Calculated properties

triclinic Nb2MoO8 (space group P1), (001) plane strained biaxially by +2.4% | DFT-LDA | computed lowest direct bandgap: 2.291 eV
tetragonal Ga2BAs3 (space group I-4m2), (001) plane strained biaxially by -1.5% | PBEsol+D3(BJ) | strain energy per atom: 4.291 meV atom⁻¹ | mean in-plane stress (negative in compression): -2.428 GPa
trigonal MgZrTeO6 (space group P312), (11-20) plane strained biaxially by +2% | PET-MAD-S 1.6+D3(BJ) (machine-learned potential) | lowest q = 0 optical phonon frequency ν_opt (minus sign if imaginary): 66.58 cm-1
tetragonal CdAg2SnTe4 (space group I-42m), in the unit cell of CuAg2SnTe4 | HSE | computed E_g: 0.7 eV
RbCsTe (space group P4/nmm) | SevenNet-0 (machine-learned potential) | V/N: 54 Å³/atom
tetragonal NbMoN (space group P4/nmm), (001) plane strained biaxially by +1% | DFT-LDA | density of states within about 0.2 eV of the Fermi energy: 0.324 states/eV per atom | strain energy per atom: 5.157 meV atom⁻¹ | mean in-plane stress (negative in compression): 6.696 GPa
Eu2HfZrP4 (space group P2/m) | GGA-PBEsol (remark: not the ground state) | polycrystalline longitudinal elastic wave velocity v_l: 5.058 km/s | transverse wave speed c_T in a polycrystalline solid: 3.010 km/s | elastic Debye temperature θ_D: 363.1 K
orthorhombic AlNbO4 (space group Cmmm) | MVS | directionally averaged hole effective mass (harmonic mean): 1.623 m_e
MnGe2SeTe2 (space group P3m1) | HSE (remark: not the ground state) | magnetic moment: 0.8 μ_B/atom
rhombohedral Cd2HgBe2S5 (space group R3m) | GGA-PBEsol | conduction-band effective mass: 0.17 m_e
tetragonal MgZnCdBeSe4 (space group I-4) | MACE-MPA-0 (machine-learned potential) | bulk elastic modulus: 54 GPa
monoclinic LaAlSeS (space group Pm), (001) plane strained biaxially by -1.6% | PET-OMAD-S (machine-learned potential) | V/N: 23 Å³/atom
cubic Rb2BiIO6 (space group Fm-3m) | DFT-LDA | V/N: 15 Å³/atom
orthorhombic Ag3Al (space group Cmmm), in the unit cell of Zn3Al | r²SCAN | average nearest-neighbor distance: 2.708 Å | average distance from the Ag site to its 12 nearest neighbors: 2.760 Å
tetragonal NaZnAsO4 (space group I-4), uniaxially strained by +2% along [100] | r²SCAN (remark: without LO-TO splitting) | highest optical phonon frequency at Γ: 836 cm-1
triclinic KYIn2I3Cl3 (space group P1) | HSE | V/N: 40 Å³/atom
hexagonal Ti3Ir2NiAl3 (space group P-62m), (0001) plane strained biaxially by +3% | GGA-PBEsol (remark: without LO-TO splitting) | highest optical phonon frequency at Γ: 343 cm-1
orthorhombic ordered NaBr0.5Cl0.5 (space group Cmmm) | r²SCAN | mean clamped-ion dielectric constant: 2.092 | orientationally averaged refractive index in the long-wavelength limit: 1.446
tetragonal Rb3CdH5 (space group I4/mcm), (001) plane strained biaxially by +2.4% | HSE | computed E_g: 4.2 eV
monoclinic Nb3SeS8 (space group C2/m) | r2SCAN+D3(BJ) | density of states within about 0.4 eV of the Fermi energy: 0.524 states/eV per atom | highest Γ-point phonon frequency of the simulation cell: 374.4 cm-1
monoclinic Hg2AtBr3 (space group Cm) | r2SCAN+D4 | computed E_g: 2.1 eV
cubic SrAg5 (space group F-43m) | HSE (remark: without LO-TO splitting) | highest optical phonon frequency at Γ: 201 cm-1
tetragonal IrCuSn4 (space group P4/mmm) | HSE | computed E_g: 0.0 eV
ZrTiClF5 (space group I4mm) | GGA-PBEsol (remark: not the ground state) | density of states within about 0.4 eV of the Fermi energy: 0.437 states/eV per atom | spin polarization near the Fermi level: 85.27 % | highest Γ-point phonon frequency of the simulation cell: 510.4 cm-1 | highest spin magnetic moment among all atomic sites: 1.177 Bohr magnetons
RuRh2Al3 (space group P4/mmm) | TPSS | ΔH_f: -1.0 eV per atom
Sc2Se3 (space group Fddd) | PET-MAD-S 1.6 (machine-learned potential) | ΔH_f: -2.0 eV per atom
tetragonal HfRuAl2 (space group I-4m2) | r²SCAN | V/N: 16 Å³/atom
tetragonal BeGeSb2 (space group I-42d) | GGA-PBEsol | elastic modulus C44: 44.68 GPa | VRH Poisson's ratio: 0.238 | polycrystalline longitudinal elastic wave velocity v_l: 4.448 km/s | transverse wave speed c_T in a polycrystalline solid: 2.608 km/s | elastic Debye temperature θ_D: 294.3 K
hexagonal TiSe2 (space group P63mc), (0001) plane strained biaxially by -1.6% | PBEsol+DMFT | highest long-lived on-site d-electron moment in the paramagnetic (PM) phase: 0.083 Bohr magnetons | max. d-shell μ_inst: 1.481 Bohr magnetons | QP mass enhancement: 1.107
tetragonal ZnTiN2 (space group I-42d), [001], [100] shear strain component = +3.38% | DD-PBE0 | computed lowest direct bandgap: 3.542 eV
tetragonal PdPtAgGa (space group I4/mmm) | r²SCAN | V/N: 15 Å³/atom
tetragonal ScPdCu (space group I4mm) | r²SCAN | ΔH_f: -0.6 eV per atom